DFT results

crystal	symmetry	system	functional	remark	result
In1 S4 Se4 Ta4	F-43m, no. 216	-	DFT (PBEsol)	-	volume per atom 22 Å³ per atom
Hf1 S1 Se3 Sn1	P3m1, no. 156	neutral selenium vacancy defect (site 1 of 6), 36-atom supercell	r²SCAN+D3(BJ)	-	mean outward relaxation of the nearest neighbours around the defect 0.043 Å; largest displacement of a host atom 0.592 Å
Ca3 O1 Si1	Imma, no. 74	carbon incorporated on the silicon sublattice, site fraction 1/6	MS0	doubtful: it includes the strain energy of another functional's geometry	substitution energy E_sub 3.4 eV
wolframite-type ScTaO4	P2/c, no. 13	iridium incorporated on the tantalum sublattice, Ir doping level: 25%	HSE06 hybrid DFT	-	lattice parameter a 4.777 Å; b lattice parameter 5.663 Å; length of lattice vector c 5.119 Å; ⟨d⟩ from the doped site to its 6 NNs 1.962 Å; atomic volume change ΔΩ/Ω_0 -0.723 %